Crystal & Space group & System & Functional & Substitution energy E$_{sub}$ [eV] \\
\hline
Cd$_2$HgSSe$_2$ & P3m1 & Se-site As (As$_{\mathrm{Se}}$) (next to 1 Cd and 3 Hg), 1 out of 8 & DFT-r2SCAN & 1.41 \\